Within r2SCAN meta-GGA, Se on As's site in luzonite Ga3AlAs4 (space group P-43m) (an ordered alloy) is found to have a Bader charge on Se for defect charge state q = +1 of -1.02 e.

Within DFT (PBEsol), the band of the Si-O stretch of OH bonded to Si (the 2nd highest in wavenumber of 3 such; 2 modes per cell) at the reacting site before the step O-H* + O-SiMe2(NMe2)* → (O)2SiMe2* + HNMe2 (earlier: SiMe2(NMe2)2 binds at O-H and loses NMe2 as HNMe2) on amorphous SiO<sub>2</sub> surface carrying 4.1 × 10¹⁴ OH/cm² (1.5 nm² cell) (remark: not checked against measurements; one small patch, and a learned potential made the glass) is found to have an IR intensity per cell with the field normal to the surface of 120 km/mol.

Within ωB97M-V//r2SCAN+rVV10, MgCp2 adsorbed on a free monolayer of h-BN (coverage 0.74 per nm², intact) (remark: not checked against measurements) is found to have an adsorbate binding energy E<sub>b</sub> (more negative = stronger binding) of -0.53 eV.

the reaction HfBr* → Hf* + Br* on the Hf/N-terminated HfN(100) surface was studied in RPBE//rev-vdW-DF2 (remark: this method puts whole depositions too far uphill), where its reaction energy E<sub>rxn</sub>, non-interacting separate adsorbates equals 0.46 eV.

A N dopant on an O site next to a vacant In site in bixbyite In<sub>2</sub>O<sub>3</sub> (charge 0, spin 1, on the In site with 6 O at a mean 2.19 Å, about C1 symmetry, nucleus: In with 5 O at 2.09 to 2.18 Å, 3.47 Å from the atom with the most spin) was studied in PBEsol on HSE06 geometries, where its quadrupolar coupling constant C<sub>Q</sub> of ¹¹⁵In equals 308 MHz and its spin density integrated over the atom's Voronoi cell equals 0.013 electrons.

Within harmonic transition-state theory on rev-vdW-DF2, the reaction SiH3N(CH3)2* → N(CH3)2* + SiH3* on Ru/Si-terminated CsCl-type RuSi(110) precovered with 3.1 PF3 per nm² (0.97 nm² cell) (remark: this method missed its lab check on clean surfaces' barriers; the surface itself rearranges; no saddle was found on the path; may be too fast, as any rise to the separated fragments isn't counted) is found to have a 200 °C forward rate constant, log10(k/s⁻¹) of 1.9, a 300 °C forward rate constant, log10(k/s⁻¹) of 3.8, a 400 °C forward rate constant, log10(k/s⁻¹) of 5.1 and a log10(s<sub>r</sub>) at 300 °C, with s<sub>r</sub> the reactive sticking coefficient without blocking by the layer of -1.3.

Within HSE06 ΔSCF on r2SCAN+rVV10 geometries, a Cl atom (in Cl2HSi; bonded to Si, and to Si of the surface) of reacted SiHCl3 (split into Cl2HSi (on N and Si) and Cl (on Si)) on clean β-Si<sub>3</sub>N<sub>4</sub>(0001) slab (coverage 0.67 per nm²) (remark: not checked against measurements; the surface is metastable, as it has a lower form; other products may be lower) is found to have a Cl 2p3/2 binding energy shift relative to Cl bonded to Si in gas-phase SiHCl<sub>3</sub> of -0.10 eV.

An O atom (bonded to 2 Ga and 1 Zn; 2.72 Å from the defect) at two interstitial H from a split H2 (charge 0; as one H on metal and a hydroxyl; the metals nearest to either H are Ga at 1.6 Å, Ga at 2.4 Å, Ga at 2.5 Å, Zn at 2.8 Å and Ga at 3.0 Å) in amorphous GaZnO_x (Ga/Zn = 5/1) was studied in r2SCAN meta-GGA (remark: not checked against measurements; a learned potential made the glass; with the core hole its sign may differ), where its initial-state ΔBE(O 1s) vs. the O mean in the defect-free film equals 0.25 eV and its initial-state oxygen 1s core-electron binding energy minus that of the same atom without the defect equals 0.07 eV.